## Ta2Pd4Ag2Hg (Cm)
PBEsol results
average nearest-neighbor distance around Hg (CN = 12): 2.872 angstrom
average nearest-neighbor distance around Ag (CN = 12): 2.825 angstrom